Computed values

crystal; space group; case; theory; remark; result
HfZrGe2O8; I-4; Al substituting for Ge (site 2 of 2), 1 in 4; SevenNet-l3i5 (machine-learned potential); -; substitution energy -1.6 eV
tetragonal BaSrF₄ (100); P4/nmm; 4.2 Å thick film; HSE06@PBE; -; calculated band gap 7.7 eV
monoclinic ScAl₅N₆ (010); C2/m; 4.4 Å thick film; SevenNet-0+D3(BJ) (machine-learned potential); -; surface energy 4.2 J/m²
orthorhombic Ni₄GeSi (010); Pmn2₁; 15.0 Å thick film; PET-OMat-S (machine-learned potential); -; surface energy 1.9 J/m²
orthorhombic vanadium oxymonochloride; Pmmn; 2D sheet, 1-layer-thick film; RPBE; -; work function 5.1 eV
rhombohedral Al₂PAs (112̄0); R3m; 6.0 Å thick film; HSEsol; -; ionization energy 5.9 eV
orthorhombic caesium peroxide (010); Immm; 6.4 Å thick film; PBEsol; -; surface energy 0.2 J/m²
GeSi3C3Sn; P3m1; Sb substituting for Ge, 1 in 4; RPBE; doubtful: it includes the strain energy of another functional's geometry; substitution energy 1.0 eV
Cu3SbSe4; I-42m; (100) surface, 14.1 Å film; r2SCAN; doubtful: the cell's symmetry or starting geometry may have kept it from a lower structure; surface energy 0.8 J/m²
tetragonal GaAlP₂; P4̄m2; neutral phosphorus vacancy defect, 32-atom supercell, referenced to the pure elements; PBE; -; formation energy 3.8 eV
monoclinic Al₅PAs₃Sb; Cm; -; r2SCAN+D3(BJ); doubtful; electron effective mass 0.33 electron masses
tetragonal lanthanum orthoniobate (001); I4₁/a; 11.7 Å thick film; PBEsol; -; electron affinity 3.0 eV
Cd2ZnSTe2; Cm; (010) surface, 8.8 Å film; PBE0@PBE; -; electron affinity 3.4 eV
rock-salt LiCl; Fm-3m; neutral Cl vacancy, 54-atom cell; vdW-DF; -; "net spin moment of the cell 1 μB; largest spin moment on one atom 0.122 μB"
tetragonal GaAl₄As₅; I4̄; -; MACE-MPA-0+D3(BJ) (machine-learned potential); -; elastic Debye temperature 349.3 K
monoclinic HfZr₃O₈; C2/m; -; PBEsol; -; "lattice constant a 9.682 Å; lattice constant b 6.458 Å; lattice constant c 4.841 Å; density 6.366 g/cm³; mean distance to the nearest neighbour 2.090 Å; β of the conventional cell 90.07 °"